First-principles data

crystal; space group; functional; remark; result
AlSiO₃; P-31m; PBEsol+D3(BJ); -; hole effective mass (harmonic mean over directions) 0.827 m0
Cs₅AuI₄ (cesium gold iodide); I4/mmm; TASK; -; hole effective mass (harmonic mean over directions) 2.104 m0
Ag₂TaNb₅O₁₆ (silver tantalum niobium oxide); P1; DFT (r2SCAN); -; hole effective mass (harmonic mean over directions) 2.168 m0
MgNb2O6; C2/m; HLE17; -; hole effective mass (harmonic mean over directions) 2.693 m0
NaTlInNbTe₄; I222; TASK; doubtful; hole effective mass (harmonic mean over directions) 0.525 m0
B₂NP; P-4m2; DFT (LDA); -; "hole effective mass (harmonic mean over directions) 0.242 m0; Voigt–Reuss–Hill shear modulus 223.4 GPa; modulus of elasticity (Hill average) 513.2 GPa; C11 541.0 GPa; C12 42.35 GPa"
AlAsO4; Cmmm; LAK; -; hole effective mass (harmonic mean over directions) 1.304 m0
Cs₂SeF₂Br₂Cl₂; Fmmm; rMS-RPBEl; -; hole effective mass (harmonic mean over directions) 3.103 m0
Mg₃Zn₂S₃Se₂; Cm; DFT (r2SCAN); -; "hole effective mass (harmonic mean over directions) 0.582 m0; highest Gamma-point phonon wavenumber of the calculated cell 364.3 1/cm; ΔE_mix vs. Cm Zn₅S₃Se₂ and Cm Mg₅S₃Se₂ 20.34 meV atom⁻¹"
Rb₂PbAs₂ (rubidium lead arsenide); Ibam; DFT (r2SCAN); -; "hole effective mass (harmonic mean over directions) 1.299 m0; highest Gamma-point phonon wavenumber of the calculated cell 192.2 1/cm"
BaScGeF; P4/nmm; DFT-PBEsol; doubtful; hole effective mass (harmonic mean over directions) 0.973 m0
Na₂Ga₂OSe₃; C2; mTASK; -; hole effective mass (harmonic mean over directions) 1.374 m0
KRb₃Pd₂H₄ (potassium rubidium palladium hydride); Amm2; DFT-PBEsol; -; "hole effective mass (harmonic mean over directions) 1.651 m0; Voigt–Reuss–Hill shear modulus 8.67 GPa; modulus of elasticity (Hill average) 22.18 GPa; highest Gamma-point phonon wavenumber of the calculated cell 1703 1/cm; ΔE_mix vs. I4/mmm Rb₂PdH₂ and I4/mmm K₂PdH₂ 3.217 meV atom⁻¹; ν_VRH 0.280"
CsLiTe (cesium lithium telluride); Pnma; DFT-PBEsol; doubtful; hole effective mass (harmonic mean over directions) 0.769 m0
K2SCl4; I4/mmm; vdW-DF2; doubtful; hole effective mass (harmonic mean over directions) 5.811 m0
K4Ca2Cd2Bi3Sb; Fmm2; DFT-PBEsol; doubtful; hole effective mass (harmonic mean over directions) 0.150 m0